compound, space group, functional, result
AuFrH3, I4/mmm, DFT-r2SCAN, elastic constant (C11) 24.7 GPa; elastic constant (C12) 6.7 GPa; elastic constant (C13) 9.4 GPa; elastic constant (C33) 22.4 GPa; elastic constant (C44) 6.9 GPa; elastic constant (C66) 6.4 GPa
Zr2CoS4, Cm, DFT-r2SCAN, elastic constant (C11) 106 GPa; elastic constant (C12) 21.2 GPa; elastic constant (C13) 53.4 GPa; elastic constant (C22) 167 GPa; elastic constant (C23) 43.9 GPa; elastic constant (C33) 124 GPa
C14H6Ag2N2NiO10, P-1, r²SCAN+rVV10, elastic constant (C24) 2.2 GPa; elastic constant (C25) 4.2 GPa; elastic constant (C26) -3.6 GPa; elastic constant (C34) 7.6 GPa; elastic constant (C35) 2.5 GPa; elastic constant (C36) 0.0 GPa
CoY4Se2S, P2/m, DFT-r2SCAN, elastic constant (C11) 131 GPa; elastic constant (C12) 40.8 GPa; elastic constant (C13) 45.4 GPa; elastic constant (C22) 126 GPa; elastic constant (C23) 51.3 GPa; elastic constant (C33) 132 GPa
ZnCa2SrO4, Cmcm, DFT-r2SCAN, elastic constant (C44) 33.5 GPa; elastic constant (C55) 62.0 GPa; elastic constant (C66) 67.5 GPa
Rb2SbCl3F2, P-1, r²SCAN+rVV10, elastic constant (C44) 13.2 GPa; elastic constant (C55) 12.0 GPa; elastic constant (C66) 8.1 GPa; elastic constant (C14) -0.5 GPa; elastic constant (C15) 1.1 GPa; elastic constant (C16) 1.2 GPa
EuAuIn2, Cmcm, DFT-r2SCAN, elastic constant (C44) 31.7 GPa; elastic constant (C55) 53.2 GPa; elastic constant (C66) 24.3 GPa
CrMo3V6, P2_1/m, DFT-r2SCAN, elastic constant (C44) 88.2 GPa; elastic constant (C55) 85.7 GPa; elastic constant (C66) 66.3 GPa; elastic constant (C15) 38.1 GPa; elastic constant (C25) -20.8 GPa; elastic constant (C35) 2.0 GPa
AlZn2Y2, Cmmm, DFT-r2SCAN, elastic constant (C44) 45.5 GPa; elastic constant (C55) 54.0 GPa; elastic constant (C66) 55.8 GPa
ordered MgIn4.5Ga0.5, P4/mmm, DFT-r2SCAN, elastic constant (C11) 56.1 GPa; elastic constant (C12) 37.4 GPa; elastic constant (C13) 41.4 GPa; elastic constant (C33) 51.1 GPa; elastic constant (C44) 6.1 GPa; elastic constant (C66) 9.0 GPa
C12H8FeN10, C2/m, r²SCAN+rVV10, elastic constant (C46) -0.4 GPa
Fe2LaPN, Cmcm, DFT-r2SCAN, elastic constant (C11) 219 GPa; elastic constant (C12) 109 GPa; elastic constant (C13) 97.3 GPa; elastic constant (C22) 272 GPa; elastic constant (C23) 51.6 GPa; elastic constant (C33) 198 GPa
BaPdGa6, P4/mmm, DFT-r2SCAN, elastic constant (C11) 117 GPa; elastic constant (C12) 30.9 GPa; elastic constant (C13) 48.5 GPa; elastic constant (C33) 128 GPa; elastic constant (C44) 31.5 GPa; elastic constant (C66) 29.5 GPa
Sc3Rh5, Cmmm, DFT-r2SCAN, elastic constant (C11) 216 GPa; elastic constant (C12) 152 GPa; elastic constant (C13) 144 GPa; elastic constant (C22) 231 GPa; elastic constant (C23) 124 GPa; elastic constant (C33) 233 GPa
La6GeSb2, Amm2, r²SCAN+rVV10, elastic constant (C44) 27.9 GPa; elastic constant (C55) 32.1 GPa; elastic constant (C66) 31.9 GPa
Ga2CrMo5, P-4m2, DFT-r2SCAN, elastic constant (C11) 419 GPa; elastic constant (C12) 121 GPa; elastic constant (C13) 114 GPa; elastic constant (C33) 415 GPa; elastic constant (C44) 105 GPa; elastic constant (C66) 104 GPa